| Formula | Symmetry | System | Theory | Remark | Result |
|---|---|---|---|---|---|
| amorphous indium zinc oxide with an atomic In:Zn ratio of 1:1 | - | O atom (bonded to 3 In and 1 Zn at 1.93 to 2.32 Å), defect-free, quenched sample 7 | DFT-r2SCAN | such values missed their lab check; a learned potential made the glass | quadrupole coupling C_Q of ¹⁷O -1.52 MHz; field-gradient asymmetry η 0.62 |
| cubic silicon | Fd-3m, #227 | Ga interstitial at the 90° Shockley partial dislocation, Burgers vector 1/6⟨112⟩, line along ⟨110⟩, glide plane (111), core structure: glide set, with the double-period reconstruction, one defect per 15.4 Å of line | dielectric-dependent r2SCAN hybrid on r2SCAN geometries | the same calculation in r2SCAN missed its lab check | binding energy to the dislocation (positive if they attract, charge +1) 1.25 eV |
| layered hexagonal phase of Zn0.67Mg0.33O with lanthanum on 8.33% of the cation sites and a compensating cation-vacancy concentration of 4.17% of those sites, constrained to stay flat | - | stress-free, one quasi-random Zn26Mg16La4O48 cell | HSE06 on r2SCAN+rVV10 geometries | not checked against measurements | energy relative to the wurtzite phase 85.6 meV per formula unit |
| amorphous HfO2 with 6.7 F per nm² | - | O atom (bonded to C) of intact adsorbed CO2, coverage 0.84 per nm² | PBEsol ΔSCF on r2SCAN+rVV10 geometries | not checked against measurements; one small patch, and a learned potential made the glass; the surface is metastable, as it has a lower form; a bond of the surface opens; less sure, as electrons probably drifted into a level that the hole pulls down | core-level O 1s binding-energy shift (relative to O bonded to C in gaseous CO2) -0.27 eV |
| the reaction Rh(CH2CHCH2)3* → Rh(CH2CHCH2)2* + CH2CHCH2* on Rh(111) precovered with 3.8 I per nm² | - | 1.57 nm² cell | optB88-vdW//rev-vdW-DF2 | the same calculation in rev-vdW-DF2 missed its lab check on clean surfaces' barriers; only an estimate, as no saddle converged | activation barrier from the adsorbed reactant 0.18 eV; reverse activation barrier from the separately adsorbed products 2.04 eV |
| elementary step HCOOH* → HCO* + OH* on Ru(0001) at an O precoverage of 5.9 nm⁻² | - | 1.02 nm² cell | harmonic transition-state theory on RPBE//rev-vdW-DF2 | the barrier may be too high, as the path starts above the reactants' lowest state | log10 of the forward rate constant in s⁻¹ (200 °C) 0.3; log10 of the forward rate constant in s⁻¹ (300 °C) 2.4; log10 of the forward rate constant in s⁻¹ (400 °C) 3.8; log10 of the backward rate constant in s⁻¹ (300 °C, per site at unit coverages) 6.8 |
| transition state of the gas-phase ligand metathesis of Ga(C2H5)3 with GeH4 yielding GaH(C2H5)2 and GeH3CH2CH3 | - | singlet path | ωB97X-D3(BJ) | - | Ge-C distance (forming bond) 2.36 Å; Ge-C Mayer bond order (forming bond) 0.48 |
| gas-phase dissociative ionization e⁻ + Zn(dmp)2 → Zn(dmp) + dmp⁺ (rearranged) + 2 e⁻ | - | dmp: 3-dimethylaminopropyl | r2SCAN-D4//ωB97X-D3(BJ) | not checked against measurements | thermochemical threshold energy at 0 K 8.21 eV |
| amorphous indium gallium oxide with an atomic In:Ga ratio of 1:2 | - | O atom (bonded to 3 Ga at 1.87 to 2.09 Å), defect-free, quenched sample 4 | DFT-r2SCAN | such values missed their lab check; a learned potential made the glass | quadrupole coupling C_Q of ¹⁷O 3.66 MHz; field-gradient asymmetry η 0.72 |
| H-decorated O vacancy near the interface of amorphous HfO2 on amorphous SiO2 | - | 1.5 Å into the amorphous SiO2 from interface 1 | DFT-HSE06 | one site in one model | net spin moment (charge state 0) 1 μB; length of the H atom's shortest bond, to Si (charge state 0) 1.492 Å; intrinsic atomic orbital (IAO) charge of the H atom (charge state 0) -0.18 e; largest Hirshfeld spin of one atom, on Hf (charge state 0) 0.43 μB |
| cubic platinum dialuminide | Fm-3m, #225 | fluorite-type structure, under a constant hydrostatic pressure of 8 GPa, in tension along [111], other stresses relaxed, stress and strain counted from the hydrostatic state | DFT-PBEsol | past the first instability in r2SCAN | true tensile stress (at 10% tensile strain) 10.7 GPa; true tensile stress (at 12.5% tensile strain) 12.2 GPa; true tensile stress (at 15% tensile strain) 14.0 GPa; true tensile stress (at 17.5% tensile strain) 15.4 GPa; true tensile stress (at 20% tensile strain) 16.5 GPa; true tensile stress (at 22.5% tensile strain) 18.3 GPa |
| diamond (carbon) | - | Li_C, charge -2, spin 1/2, about C3v symmetry, nucleus: C with 3 C at 1.49 Å and 1 Li at 1.86 Å, with the most spin | DD-PBE0 on HSE06 geometries | - | isotropic ¹³C hyperfine coupling a 156 MHz; axial ¹³C hyperfine coupling b (A∥ = a + 2b) 51.6 MHz; net spin on the atom (in its Voronoi cell) 0.434 electrons |
| dissociation of adsorbed cyclo[CCH2CH2CHCHCHCH2CH] into cyclo[CCH2CH2CCHCH2CHCH]* and H* on Ir(100) | - | - | r2SCAN+rVV10//rev-vdW-DF2 | not checked against measurements | reaction energy (each species adsorbed separately) -0.55 eV |
| reaction of SiH2Cl2 with H2 to form SiH3Cl and HCl in the gas phase | - | - | transition-state theory with Eckart tunneling on ωB97M-V//ωB97X-D3(BJ) | this method missed its lab check on rates | log10 of the rate constant in cm³ molecule⁻¹ s⁻¹ (100 °C, high-pressure limit) -42.6; log10 of the rate constant in cm³ molecule⁻¹ s⁻¹ (200 °C, high-pressure limit) -36.1; log10 of the rate constant in cm³ molecule⁻¹ s⁻¹ (300 °C, high-pressure limit) -31.8; log10 of the rate constant in cm³ molecule⁻¹ s⁻¹ (400 °C, high-pressure limit) -28.8 |
| zinc oxide | - | Re_Zn, charge +2, spin 3/2, about Cs symmetry, nucleus: Zn with 4 O at 1.90 to 2.15 Å, 3.02 Å from the atom with the most spin | DFT-HSE06 | the isotropic part lacks core polarization | principal ⁶⁷Zn hyperfine value (smallest in size) 6.08 MHz; principal ⁶⁷Zn hyperfine value (middle in size) 6.26 MHz; principal ⁶⁷Zn hyperfine value (largest in size) 6.69 MHz |
| Cl-for-H exchanged 4H-SiC(000-1) (12.2 per nm²) starting from one H on every top C | - | removal of one surface atom as SiCl4(g), 0.98 nm² cell | r2SCAN+rVV10 | not checked against measurements; a rebuilt layer, which a real surface needn't reach; an upper bound; on the hexagonally stacked one of this polytype's two terraces | removal energy (at the easiest site found, with any ligands taken from the surface) 5.84 eV |